Computed values

When a (010)-oriented IrSi surface (P2₁/c, #14) (11.4 Å film) is calculated with r2SCAN, the average nearest-neighbor distance ⟨dNN⟩ is 2.390 Å, the height difference between the highest and lowest nuclei in the film is 9.706 Å and the minimum nearest-neighbour distance is 2.315 Å.

When the (001) surface of CsYbI3 (Pnma) (8.3 Å film) is calculated with PBEsol, the average nearest-neighbor distance ⟨dNN⟩ is 3.131 Å, the height difference between the highest and lowest nuclei in the film is 7.567 Å and the minimum nearest-neighbour distance is 2.937 Å.

We ran r2SCAN on a (101)-oriented Ta₃Mo₂Rh surface (P4/mmm, #123) (9.1 Å film) and found that its average nearest-neighbor distance ⟨dNN⟩ is 2.646 Å, its height difference between the highest and lowest nuclei in the film is 7.754 Å and its minimum nearest-neighbour distance is 2.570 Å.

We ran r2SCAN on a (001)-oriented YCu₄P₂ surface (P4₂/mnm, #136) (9.4 Å film) and found that its average nearest-neighbor distance ⟨dNN⟩ is 2.375 Å, its height difference between the highest and lowest nuclei in the film is 7.767 Å and its minimum nearest-neighbour distance is 2.281 Å.

When a sheet of Sb₂AsS₂ (C2/m, #12) (1 layer) is calculated with HSE06+D3, the average nearest-neighbor distance ⟨dNN⟩ is 2.428 Å, the distance between the outermost atomic planes is 2.762 Å, the a is 3.904 Å and the cell parameter along the b axis is 23.25 Å.

When a (001)-oriented layered perovskite Sr₂RuO₄ surface (6.3 Å film) is calculated with r2SCAN, the average nearest-neighbor distance ⟨dNN⟩ is 2.181 Å, the height difference between the highest and lowest nuclei in the film is 4.133 Å and the minimum nearest-neighbour distance is 1.926 Å.

When the (11-20) surface of ScInSe2 (R-3m) (9.6 Å film) is calculated with HSE06, the average nearest-neighbor distance ⟨dNN⟩ is 2.763 Å, the height difference between the highest and lowest nuclei in the film is 8.123 Å and the minimum nearest-neighbour distance is 2.572 Å.

When a (010)-oriented Bi₃SbSe₆ surface (P2₁/m, #11) (4.1 Å film) is calculated with PBEsol, the average nearest-neighbor distance ⟨dNN⟩ is 2.639 Å, the height difference between the highest and lowest nuclei in the film is 3.565 Å and the minimum nearest-neighbour distance is 2.594 Å.

We ran PBEsol on a (110) film of ZrPd2In (about 9 Å thick, with Sn for the outermost In) and found that its average nearest-neighbor distance ⟨dNN⟩ is 2.755 Å, its distance between the outermost atomic planes is 7.095 Å and its shortest interatomic distance between a substituted site and the remainder of the film is 2.852 Å.

When a (101)-oriented CaCo₂As₂ surface (I4/mmm, #139) (3.7 Å film) is calculated with PBEsol, the average nearest-neighbor distance ⟨dNN⟩ is 2.338 Å, the height difference between the highest and lowest nuclei in the film is 3.178 Å and the minimum nearest-neighbour distance is 2.185 Å.

We ran HSE06 on the (10-10) surface of MgPb2Se3 (P-3m1) (3.6 Å film) and found that its average nearest-neighbor distance ⟨dNN⟩ is 2.642 Å, its height difference between the highest and lowest nuclei in the film is 3.704 Å and its minimum nearest-neighbour distance is 2.400 Å.

When the (110) surface of V8Co (I4/mmm) (18.5 Å film) is calculated with r2SCAN, the average nearest-neighbor distance ⟨dNN⟩ is 2.502 Å, the height difference between the highest and lowest nuclei in the film is 16.39 Å and the minimum nearest-neighbour distance is 2.442 Å.

We ran r2SCAN on a (110)-oriented CoV surface (Pm3̄m, #221) (8.1 Å film) (remark: doubtful) and found that its average nearest-neighbor distance ⟨dNN⟩ is 2.439 Å, its height difference between the highest and lowest nuclei in the film is 6.194 Å and its minimum nearest-neighbour distance is 2.402 Å.

When a (100)-oriented Y₅InTe₄ surface (I4/m, #87) (9.6 Å film) is calculated with r2SCAN, the average nearest-neighbor distance ⟨dNN⟩ is 2.988 Å, the height difference between the highest and lowest nuclei in the film is 9.160 Å and the minimum nearest-neighbour distance is 2.922 Å.

We ran HSE06 on a (100)-oriented BaZnO₂ surface (Pnma, #62) (11.9 Å film) and found that its average nearest-neighbor distance ⟨dNN⟩ is 2.064 Å, its height difference between the highest and lowest nuclei in the film is 10.81 Å and its minimum nearest-neighbour distance is 1.807 Å.

We ran r2SCAN on a (101̄0)-oriented Ca₃IrAl₃Si₂ surface (P6̄2m, #189) (5.9 Å film) and found that its average nearest-neighbor distance ⟨dNN⟩ is 2.751 Å, its height difference between the highest and lowest nuclei in the film is 5.140 Å and its minimum nearest-neighbour distance is 2.620 Å.